Calculated properties

Formula	Symmetry	System	Theory	Remark	Result
ordered MoS0.5Se1.5	P3m1, no. 156	-	PBE+D3(BJ)	-	hole effective mass (harmonic mean over directions) 0.889 m₀
CdVBiO6	P-1	-	DFT-r2SCAN	-	hole effective mass (harmonic mean over directions) 1.548 m₀
CuLaSTe	P21/c, no. 14	+1.5% biaxial strain parallel to (010)	PBE+D3	-	hole effective mass (harmonic mean over directions) 0.420 m₀; energy relative to the unstrained structure 3.729 meV atom⁻¹; avg. in-plane stress (+ = tension) 1.663 GPa
Al3AsP2	P3m1	-	DFT-r2SCAN	-	hole effective mass (harmonic mean over directions) 0.335 m₀
Ba2O6SnZr	P4/mmm, no. 123	+1.2% biaxial strain parallel to (001)	DFT (LDA)	doubtful	hole effective mass (harmonic mean over directions) 1.305 m₀
HfO7Sr3Ti	I4mm, no. 107	-	mBJ	-	hole effective mass (harmonic mean over directions) 1.666 m₀
ordered Zn0.8Cd0.2S	I-4m2, no. 119	-	DFT-PBEsol	-	hole effective mass (harmonic mean over directions) 0.348 m₀
ordered Ge0.25Sn0.75O2	C2/m, no. 12	-	DFT-PBE	doubtful: the gap is so narrow that the bands may be inverted	hole effective mass (harmonic mean over directions) 2.369 m₀